Calculated properties

Si(111), with one H on each top Si atom, etch step (*Si)GeBr3 + HCl(g) → *SiH + GeBr3Cl(g) (HCl breaking the last Ge-Si back bond), 1.15 nm² cell; transition-state theory on rev-vdW-DF2//r2SCAN+rVV10 (remark: r2SCAN+rVV10 missed its lab check on barriers); log10(r/s⁻¹) for barrier crossing per vacant site from the gas at 1 Torr and 25 °C: -31.3; log10(r/s⁻¹) for barrier crossing per vacant site from the gas at 1 Torr and 250 °C: -16.7; log10(r/s⁻¹) for barrier crossing per vacant site from the gas at 1 Torr and 600 °C: -8.7; log10 of the rate constant in s⁻¹ for reaction from the adsorbed state at 25 °C: -26.1; log10 of the rate constant in s⁻¹ for reaction from the adsorbed state at 250 °C: -10.0
hydroxylated α-cristobalite SiO<sub>2</sub>(101) with 4.9 single silanols per nm², etch step (*NH)(*O)2SiF + HF(g) → (*O)2SiF2···*NH2 (HF adding across the Si-N back bond; NH in place of one of the site's O neighbours), 1.63 nm² cell; transition-state theory on HSE06-D3(BJ)//r2SCAN+rVV10 (remark: r2SCAN+rVV10 missed its lab check on barriers); log10(rate/s⁻¹) per free site, from the gas at 1 Torr and 25 °C: -8.3; log10(rate/s⁻¹) per free site, from the gas at 1 Torr and 250 °C: -3.8; log10(rate/s⁻¹) per free site, from the gas at 1 Torr and 600 °C: -1.3; log10 of the rate constant (s⁻¹) from the adsorbed state at 25 °C: -5.0; log10 of the rate constant (s⁻¹) from the adsorbed state at 250 °C: 2.4; log10 of the rate constant (s⁻¹) from the adsorbed state at 600 °C: 6.4